Calculated properties

When a zirconium substitutional on tungsten in 2H-tungsten disulfide (P6₃/mmc) is calculated with DD-RSH-CAM, the nearest-neighbour Zr–S distance, charge state 0 is 2.48 Å, the off-center distance of the Zr dopant, charge state 0 is 0.01 Å, the nearest-neighbour Zr–S distance, charge state -2 is 2.49 Å and the off-center distance of the Zr dopant, charge state -2 is 0.00 Å.